{"formula": "orthorhombic Sr2RuO2S2", "sg": "Imm2, no. 44", "case": "+2% (001) biaxial strain, out-of-plane dimension fixed", "xc": "SevenNet-l3i5 (machine-learned potential)", "energy relative to the unstrained cell [meV/atom]": 7.224, "mean in-plane stress, positive in tension [GPa]": 2.838}
{"formula": "hexagonal LuLaIr6B4", "sg": "P6/mmm, no. 191", "case": "-1.5% uniaxial deformation along [0001]", "xc": "PBE", "remark": "doubtful", "energy relative to the unstrained cell [meV/atom]": 2.458}
{"formula": "cesium hexaiodostannate(IV) double perovskite", "case": "+1% uniaxial deformation along [001]", "xc": "r²SCAN", "energy relative to the unstrained cell [meV/atom]": 0.113, "uniaxial stress, positive in tension [GPa]": 0.097}
{"formula": "monoclinic NaLiNi2O4", "sg": "C2/m, no. 12", "case": "+2% (001) biaxial strain, out-of-plane dimension fixed", "xc": "PET-OMat-S (machine-learned potential)", "energy relative to the unstrained cell [meV/atom]": 6.296, "mean in-plane stress, positive in tension [GPa]": 5.085}
{"formula": "rhombohedral In2GaAlO6", "sg": "R3, no. 146", "case": "+2% isotropic strain within the (11-20) plane", "xc": "PBEsol", "energy relative to the unstrained cell [meV/atom]": 7.712, "mean in-plane stress, positive in tension [GPa]": 5.801}
{"formula": "monoclinic CdZnGa4O8", "sg": "C2/m, no. 12", "case": "+0.5% isotropic strain within the (001) plane", "xc": "GFN1-xTB (tight binding)", "energy relative to the unstrained cell [meV/atom]": 0.301, "mean in-plane stress, positive in tension [GPa]": 0.839}
{"formula": "KO3Br", "sg": "R3m", "case": "+3% shear strain between [0001] and [11-20]", "xc": "MACE-MPA-0 (machine-learned potential)", "energy relative to the unstrained cell [meV/atom]": 0.510, "shear stress [GPa]": 0.281}
{"formula": "orthorhombic MnFeNi2", "sg": "Imm2, no. 44", "case": "+0.5% isotropic strain within the (001) plane", "xc": "MACE-MPA-0 (machine-learned potential)", "energy relative to the unstrained cell [meV/atom]": 0.479, "mean in-plane stress, positive in tension [GPa]": 1.295}
{"formula": "orthorhombic Fe3Co2Ni", "sg": "Cmmm, no. 65", "case": "+3% (001) biaxial strain, out-of-plane dimension fixed", "xc": "EAM (force field)", "remark": "doubtful: it relaxed to a cell whose proportions differ from the given one's by over 8%", "energy relative to the unstrained cell [meV/atom]": 21.35, "mean in-plane stress, positive in tension [GPa]": 9.532}
{"formula": "tetragonal Ba2AlTaO6 (barium aluminum tantalate)", "sg": "P4/mmm, no. 123", "case": "+2% isotropic strain within the (100) plane", "xc": "PET-OMat-S (machine-learned potential)", "energy relative to the unstrained cell [meV/atom]": 8.649, "mean in-plane stress, positive in tension [GPa]": 5.008}
{"formula": "C (carbon)", "case": "nanosheet, -0.5% in-plane biaxial strain", "xc": "PBEsol", "energy relative to the unstrained cell [meV/atom]": 2.495, "mean in-plane stress, positive in tension [N/m]": -2.187}
{"formula": "trigonal InGa3Al2N6", "sg": "P3m1, no. 156", "case": "+2% (11-20) biaxial strain, out-of-plane dimension fixed", "xc": "PET-MAD-S 1.6 (machine-learned potential)", "energy relative to the unstrained cell [meV/atom]": 12.50, "mean in-plane stress, positive in tension [GPa]": 8.230}
{"formula": "tetragonal CoAgCuAl", "sg": "I-4m2, no. 119", "case": "+1% isotropic strain within the (001) plane", "xc": "PET-OMat-S (machine-learned potential)", "energy relative to the unstrained cell [meV/atom]": 1.356, "mean in-plane stress, positive in tension [GPa]": 1.613}
{"formula": "hexagonal ScN (scandium mononitride)", "sg": "P63/mmc, no. 194", "case": "shear strain of +1.12% between the [0001] and [1-100] directions", "xc": "LDA", "energy relative to the unstrained cell [meV/atom]": 0.690, "shear stress [GPa]": 1.530}
{"formula": "cubic SrCaHfAlO6", "sg": "F-43m, no. 216", "case": "-3% isotropic strain within the (001) plane", "xc": "MACE-MPA-0 (machine-learned potential)", "energy relative to the unstrained cell [meV/atom]": 22.06, "mean in-plane stress, positive in tension [GPa]": -10.09}
{"formula": "tetragonal MgSc2Ga2", "sg": "P4/mbm, no. 127", "case": "+1% isotropic strain within the (001) plane", "xc": "PET-OMat-S (machine-learned potential)", "remark": "doubtful: it relaxed to a cell whose proportions differ from the given one's by over 8%", "energy relative to the unstrained cell [meV/atom]": 0.999, "mean in-plane stress, positive in tension [GPa]": 0.778}